First-principles data

[r2SCAN+rVV10] bare Cu(111), reaction CF3C2H4SH → C3H4F3S* + H* (by C-H scission), 0.88 nm² cell: Bader charge of the reacting Cu atom at the transition state = 0.16 e, Bader charge of the reacting C atom at the transition state = -0.11 e, Bader charge of the reacting H atom at the transition state = -0.10 e